DFT results

[PBEsol+DMFT] Co₄Ga₃Ge [R3, #146], Si_Ge defect, substitution level 1/4: maximum long-time d-shell magnetic moment in the paramagnetic phase = 0.340 Bohr magnetons, maximum instantaneous local moment of a d shell = 1.419 Bohr magnetons
[GFN1-xTB (tight binding)] B₄NP₂As [Cm, no. 8], zinc substituting for boron (next to 3 As and 1 P), 1 in 16: electronic density of states near the Fermi level (within about 0.4 eV) = 0.072 states/eV per atom
[PBEsol] CaCrO₃, film, in (001) orientation,, ca. 8 Å thick (remark: not the ground state): vacuum work function = 4.73 eV
[PBEsol] NbPtGe [P6̄m2, #187]: lowest Γ-point phonon frequency excluding acoustic modes (imaginary reported as negative) = 79.88 cm⁻¹